DFT-r2SCAN gives C₄H₁₄Li₂O₁₂P₄ (C2/c, monoclinic) a r2SCAN band gap without spin-orbit coupling of 6.38 eV.